Compound	Space group	Case	Functional	Result
BaGa2B2O7	Cmcm	(100) surface, ending in half a plane of BaO over B	DFT-r2SCAN	shift of the outer Ba atoms toward the vacuum, relative to the slab midplane -0.20 angstrom; shift of the outer O atoms toward the vacuum, relative to the slab midplane -0.04 angstrom
monoclinic Mg5Si2O8F2 (1 0 -2) surface	P21/c	terminated by Mg over F and O	DFT-r2SCAN	shift of the outer Mg atoms toward the vacuum, relative to the slab midplane -0.47 angstrom
A15 Ta3Sb (1 0 0) surface	-	terminated by a half layer of Ta over Ta2Sb	DFT-r2SCAN	shift of the outer Ta atoms toward the vacuum, relative to the slab midplane -0.18 angstrom
La3Ag2In4	C2/m	(20-1) surface, ending in half a plane of La over Ag	DFT-r2SCAN	shift of the outer La atoms toward the vacuum, relative to the slab midplane -0.19 angstrom
ferroelectric tin hexathiohypodiphosphate (0 1 0) surface	-	terminated by a half layer of S over a half layer of S and SnP	DFT-r2SCAN	shift of the outer S atoms toward the vacuum, relative to the slab midplane -0.04 angstrom
trigonal Sr2BaO3 (10-12) surface	P-3m1	terminated by Sr2BaO3 over Sr2BaO3	DFT-r2SCAN	shift of the outer O atoms toward the vacuum, relative to the slab midplane -0.11 angstrom; shift of the outer Sr atoms toward the vacuum, relative to the slab midplane -0.10 angstrom; shift of the outer Ba atoms toward the vacuum, relative to the slab midplane 0.13 angstrom
monoclinic Sc5SiS5 (0 0 1) surface	C2/m	terminated by a half layer of S over ScS	DFT-r2SCAN	shift of the outer S atoms toward the vacuum, relative to the slab midplane -0.03 angstrom
rock-salt TaC	Fm-3m	(110) surface, ending in half a plane of TaC over TaC	DFT-r2SCAN	shift of the outer Ta atoms toward the vacuum, relative to the slab midplane -0.26 angstrom; shift of the outer C atoms toward the vacuum, relative to the slab midplane -0.03 angstrom
rhombohedral InScO3 (0001) surface	R-3	terminated by In over 3 O	DFT-r2SCAN	shift of the outer In atoms toward the vacuum, relative to the slab midplane -0.70 angstrom
SrBe13	Fm-3c	(111) surface, ending in half a plane of Be over 3 Be	DFT-r2SCAN	shift of the outer Be atoms toward the vacuum, relative to the slab midplane -0.15 angstrom
tetragonal PdZrHfMg (1 0 0) surface	P4mm	terminated by a half layer of ZrPd over MgHf	DFT-r2SCAN	shift of the outer Zr atoms toward the vacuum, relative to the slab midplane -0.22 angstrom; shift of the outer Pd atoms toward the vacuum, relative to the slab midplane 0.09 angstrom
tetragonal Ga2Pd2La (1 0 0) surface	P4/nmm	terminated by Ga2Pd2La over Ga2Pd2La	DFT-r2SCAN	shift of the outer La atoms toward the vacuum, relative to the slab midplane -0.26 angstrom; shift of the outer Ga atoms toward the vacuum, relative to the slab midplane 0.07 angstrom
tetragonal palladium monosulfide (1 0 1) surface	-	terminated by Pd over 2 S	DFT-r2SCAN	shift of the outer Pd atoms toward the vacuum, relative to the slab midplane -0.29 angstrom
tetragonal SnGa2CdAs4 (1 0 1) surface	I-42m	terminated by a half layer of Cd over As	r2SCAN+rVV10	shift of the outer Cd atoms toward the vacuum, relative to the slab midplane -0.73 angstrom
tetragonal Al4IrEuSi2 (1 0 2) surface	P4/mmm	terminated by Al over Si	DFT-r2SCAN	shift of the outer Al atoms toward the vacuum, relative to the slab midplane -0.27 angstrom
La3Ni4Si4	Immm	(100) surface, ending in La3Ni4Si4 over La3Ni4Si4	DFT-r2SCAN	shift of the outer La atoms toward the vacuum, relative to the slab midplane -0.02 angstrom